| Compound | Case | Functional | Remark | E(+5/+4) − E_V, with E_V of amorphous InGaZnO₄ [eV] | E(+4/+3) − E_V, with E_V of amorphous InGaZnO₄ [eV] |
|---|---|---|---|---|---|
| N_O with added H near the a-SiO₂/a-InGaZnO₄ interface | distance from interface 1 into the amorphous InGaZnO₄: 1.3 Å | hybrid DFT (HSE06) | one site in one model; one charge is only metastable; the glass itself may hold the carrier; the passivant doesn't stay bonded at the defect; includes a wider rearrangement of the stack; an unsure charge correction; this method missed its lab check | 3.08 | 2.67 |